Formula, Symmetry, Case, Theory, Remark, Result
titanium mononitride, "Fm-3m, No. 225", in hydrostatic tension, DFT-r2SCAN, "run without spin, though a magnetic state lies lower at the highest stress; past the first instability in r2SCAN", smallest elastic wave modulus under an average linear strain of 6% 81.0 GPa; smallest elastic wave modulus under an average linear strain of 8% 45.3 GPa; smallest elastic wave modulus under an average linear strain of 14% -22.4 GPa
"Si–Ca pair (neutral atoms, isolated)", -, "lowest electronic state found, classical scattering by the repulsive part of the potential, by centre-of-mass energy", scalar-relativistic Hartree-Fock, not checked against measurements, σMT(E = 100 eV) 3.44 Å²; σMT(E = 300 eV) 1.87 Å²; σMT(E = 1000 eV) 0.796 Å²; σMT(E = 3000 eV) 0.345 Å²
the reaction Al(C2H5)2* + Ta(CH3)3Cl2* → Al(C2H5)2Cl* + Ta(CH3)3Cl* on Al-terminated Al3Ta(110), -, -, harmonic transition-state theory on r²SCAN+rVV10//rev-vdW-DF2, the same calculation in rev-vdW-DF2 missed its lab check on barriers, "log10 of the reverse rate coefficient in s⁻¹ per surface site at 300 °C, for unit coverages of the reacting species -4.2"
gas-phase dissociative electron attachment e⁻ + Ru(Me-amd)(CO) → Ru(CO)⁻ + Me-amd, -, "Me-amd: N,N'-dimethylacetamidinato", PBE0-D3(BJ)//ωB97X-D3(BJ), not checked against measurements, thermochemical threshold Eth(0 K) 2.33 eV
rutile magnesium fluoride, "P42/mnm, No. 136", S dopant on a F site (S_F), DFT-HSE06, a lower state may be missing; a charge may not be stable; an unsure finite-size correction; the carriers may be the host's own; the host's gap may be too narrow; not checked against measurements, ε(5+/4+) − Ev 0.09 eV; Ec − ε(5+/4+) 9.37 eV
amorphous In-Ga-Zn-O (In:Ga:Zn = 4:1:1), -, metal with a share of the trapped electrons at an O vacancy holding one H (charge -1; with two electrons trapped on metals), HSE06 ΔSCF on r²SCAN geometries, not checked against measurements; a learned potential made the glass; some sites may ionize in a larger cell; some sites aren't minima in HSE06; some sites include a lasting rearrangement of the glass; most sites are probably less stable than at charge +1, site-to-site variation (1σ) in the Ga 2p core-level shift across the 4 sites where the atom in question is Ga 0.27 eV
initially clean Si(111)-(2×2) adatom–rest-atom surface after adsorption of 5.2 H atoms per nm², -, "removal of one surface atom as SiH4(g), 1.53 nm² cell", HSE06//r²SCAN+rVV10, "not checked against measurements; a rebuilt layer, which a real surface needn't reach; an upper bound", "ΔE_rem (minimum over sites found, any ligands supplied by the surface) 5.28 eV"
wurtzite Al0.83Sc0.17N with compensating vacancies on 2.08% of the cation sites and compensating vacancies on 2.08% of the N sites, -, "stress-free, one quasi-random Al39Sc8N47 cell", r²SCAN+rVV10, -, unit-cell parameter a 3.185 Å; c-axis lattice constant 4.995 Å
"free-standing ZrO2 slab (parent phase: monoclinic P21/c, orientation: (-101), cation layers: 8)", -, with 3 NH3 taken up on each face per 35 Å² cell, r²SCAN+rVV10, not checked against measurements; some molecules are loosely bound and turn easily; sensitive to the arrangement of H, average bond length d of NH2 with 2 cation neighbors on the higher-vacuum-level side 2.32 Å; average Bader charge of NH2 bonded to 2 cations on the surface with the higher vacuum level -0.65 e; mean Bader charge of NH3 bound to no cations (at the face with the higher vacuum level) 0.01 e; mean bond distance of NH3 attached to 1 cation on the side with the higher vacuum level 2.39 Å; ⟨q_Bader⟩ for NH3 coordinated by 1 cation on the higher-E_vac surface 0.06 e; mean cation–O bond length for 3-coordinate O on the higher-vacuum-level side 2.11 Å
YF3(010), -, "reaction YCl2* + F* → Y vacancy + YFCl2(g) at a top Y atom (originally bonded to 8 F), 1.66 nm² cell", rev-vdW-DF2//r²SCAN+rVV10, not checked against measurements, E_des of the etch product 5.45 eV
TiBr4 adsorbed on the bare (111) facet of Ir, -, "coverage 0.98 per nm², intact", r²SCAN+rVV10, -, surface deformation energy 0.27 eV; adsorbate deformation energy 2.98 eV; interaction energy between the deformed adsorbate and the deformed surface -6.11 eV; non-local van der Waals contribution to the adsorption energy -0.94 eV; zero-point energy change upon adsorption (ΔZPE) 0.01 eV; highest normal-mode wavenumber of the adsorbate in the harmonic approximation 330 1/cm
"W(NtBu)2(NMe2)2 adsorbed on fluorinated α-Al2O3(0001), with 15.3 bridging F per nm²", -, "coverage 0.73 per nm², intact", r²SCAN+rVV10, -, shortest adsorbate-surface H(ads)···F(surf) contact (non-bonded) 2.54 Å